First-principles data

compound & symmetry & case & functional & density of states within about 0.4 eV of the Fermi level [states/eV per atom] \\
\hline
RuMnNb₄ & Pmma, orthorhombic & - & DFT (LDA) & 0.799 \\
C₅H₆N₂Se₄ & P-1, triclinic & at p = 6 GPa & DFT (LDA) & 0.081 \\